Simulation summary

We ran r2SCAN+rVV10 on RhCd8Sn7Sb8As8 (space group P1) and found that its net magnetic moment μ is 0.00 Bohr magnetons per atom. We ran r2SCAN+rVV10 on AgCu8Mg16In7Se32 (space group P1, no. 1) and found that its net magnetic moment μ is 0.00 Bohr magnetons per atom. When Lu2UO6 (space group P2/c) is calculated with r²SCAN, the net magnetic moment μ is 0.00 Bohr magnetons per atom. We ran r2SCANh on In7Ga24BN32 (space group P-43m, no. 215) and found that its net magnetic moment μ is 0.00 Bohr magnetons per atom. We ran r²SCAN on Pd16SnSi15 (space group Cm) and found that its net magnetic moment μ is 0.00 Bohr magnetons per atom. When B6As (space group R-3m) is calculated with r2SCAN+rVV10, the net magnetic moment μ is 0.00 Bohr magnetons per atom. We ran r2SCAN+rVV10 on In2Te5O13 (space group P-1) and found that its net magnetic moment μ is 0.00 Bohr magnetons per atom. We ran r²SCAN on LaMgSn2 (space group I-42m, no. 121) and found that its net magnetic moment μ is 0.00 Bohr magnetons per atom.